Formula & Functional & Remark & E$_{seg}$ relative to the most stable bulk Cu site (negative = bound) [eV] \\
\hline
Mg diffusion along the Σ13 (320)[001] symmetric tilt grain boundary in fcc Cu & RPBE & the same calculation in r2SCAN missed its lab check & -0.62 \\